Simulation summary

Q: What does PBEsol give for Be2CdZnSe4 (No. 121)?
A: The calculated smallest direct gap is 1.899 eV.

Q: What does HSE06 give for Sr3Ca3SeTeS4 (No. 5)?
A: The lattice constant a is 7.390 Å, the lattice constant b is 12.80 Å, the lattice constant c is 14.13 Å, the density is 3.624 g/cm³, the mean distance to the nearest neighbour is 2.918 Å and the β of the conventional cell is 100.1 °.